DFT results

CsGeI3 in R3m; DFT-PBEsol; formation energy: -1.04 eV atom⁻¹
Zr3SiC in Cmcm; PET-OMat-S (machine-learned potential); formation energy: -0.84 eV atom⁻¹
tetragonal Ag1 Cd10 Cu1 in P4/mmm, no. 123, (2,2) superlattice; PET-OMat-S (machine-learned potential); formation energy: 0.01 eV atom⁻¹
orthorhombic B4 Mo1 Nb1 Re1 V1 in Amm2, no. 38, (2,2) superlattice; DFT-PBEsol; formation energy: -0.64 eV atom⁻¹
orthorhombic ordered Mo₀.₅W₀.₅Fe₃ in Amm2, no. 38, (1,1) superlattice; DFT-PBEsol; formation energy: 0.06 eV atom⁻¹
monoclinic Ni1 Rh1 W1 in C2/m, no. 12, (2,2) superlattice; DFT-PBEsol; formation energy: -0.15 eV atom⁻¹
monoclinic In4 La1 Rh2 Y1 in C2/m, no. 12, (2,2) superlattice; vdW-DF-cx (remark: doubtful: it includes the strain energy of another functional's geometry); formation energy: -0.62 eV atom⁻¹
Mo3MnSn2C2 in P3m1; DFT-PBEsol; formation energy: -0.06 eV atom⁻¹
tetragonal Co2 Hf1 Ru2 Sc2 Ti1 in P4mm, no. 99, (1,1) superlattice; DFT (r2SCAN); formation energy: -0.59 eV atom⁻¹
La2NiCuAs2 in P-6m2; SevenNet-l3i5 (machine-learned potential); formation energy: -1.02 eV atom⁻¹
orthorhombic Ba1 Cu1 Li1 O2 in Imma, no. 74, (1,1) superlattice; DFT-PBEsol; formation energy: -1.68 eV atom⁻¹
orthorhombic Co3 Cu2 Ni3 in Pmn2₁, no. 31, (2,2) superlattice; DFT-PBEsol; formation energy: 0.08 eV atom⁻¹
LaPdGa2Ge in Imm2; DFT (r2SCAN); formation energy: -0.78 eV atom⁻¹
monoclinic Cs1 H2 Rb1 Te2 in Pm, no. 6, (1,1) superlattice; DFT (LDA) (remark: doubtful: it includes the strain energy of another functional's geometry); formation energy: -0.61 eV atom⁻¹
orthorhombic B3 C2 Er1 Gd1 in Amm2, no. 38, (1,1) superlattice; DFT (r2SCAN); formation energy: -0.66 eV atom⁻¹
cubic Ba3 Ge1 O1 in Pm-3m, no. 221; DFT (r2SCAN); formation energy: -1.50 eV atom⁻¹
rock-salt InAs in Fm-3m, no. 225; MACE-MPA-0 (machine-learned potential); formation energy: -0.05 eV atom⁻¹; vs expt.: InAs (F-43m): formation enthalpy = -58.6 kJ/mol (298 K)
tetragonal Ag1 Bi2 Cu2 In1 in P-4m2, no. 115; DFT (r2SCAN); formation energy: 0.11 eV atom⁻¹
tetragonal Cu3 Sn1 in I4/mmm, no. 139; hybrid DFT (HSE06); formation energy: -0.02 eV atom⁻¹; vs expt.: Cu3 Sn1 (ε): formation enthalpy = -30 kJ/mol
monoclinic Ga1 In1 O2 P2 Zn2 in Pm, no. 6, (1,1) superlattice; BEEF-vdW (remark: doubtful: it includes the strain energy of another functional's geometry); formation energy: -0.73 eV atom⁻¹
monoclinic As2 In2 K1 Na1 in P2₁/m, no. 11, (2,2) superlattice; SevenNet-0 (machine-learned potential); formation energy: -0.41 eV atom⁻¹
tetragonal Co3 Ta1 in I4/mmm, no. 139; MACE-MPA-0 (machine-learned potential); formation energy: -0.18 eV atom⁻¹
monoclinic B1 Hf1 Zr1 in P2/m, no. 10, (1,1) superlattice; MACE-MPA-0 (machine-learned potential); formation energy: -0.49 eV atom⁻¹
monoclinic Bi1 Rh2 S2 Sb1 in P2₁, no. 4, (2,2) superlattice; DFT-PBEsol; formation energy: -0.56 eV atom⁻¹
tetragonal Mn1 Ni3 Pt4 in I4/mmm, no. 139; PET-OMat-S (machine-learned potential); formation energy: -0.21 eV atom⁻¹
In4HgSeS2 in P2/m; DFT (LDA) (remark: doubtful: it includes the strain energy of another functional's geometry); formation energy: -0.43 eV atom⁻¹
cubic H1 Ho1 O1 in F-43m, no. 216; SOGGA11 (remark: doubtful: the cell isn't fully relaxed); formation energy: -1.61 eV atom⁻¹
BaLu2O2 in I4/mmm; SCAN (remark: doubtful: it includes the strain energy of another functional's geometry); formation energy: -2.49 eV atom⁻¹
trigonal Cu1 Ga2 Hf1 Ni3 Ti1 in P3m1, no. 156, (1,1) superlattice; LAK (remark: doubtful: it includes the strain energy of another functional's geometry); formation energy: -0.42 eV atom⁻¹
VW3 in Immm; OFR2 (remark: doubtful: it includes the strain energy of another functional's geometry); formation energy: -0.09 eV atom⁻¹
monoclinic Br1 Cl1 I1 La1 in Pm, no. 6, (1,1) superlattice; revTPSS (remark: doubtful: it includes the strain energy of another functional's geometry); formation energy: -2.12 eV atom⁻¹
orthorhombic Co2 Cu1 Mo4 Ni1 in Pmm2, no. 25, (1,1) superlattice; AM05 (remark: doubtful: it includes the strain energy of another functional's geometry); formation energy: 0.05 eV atom⁻¹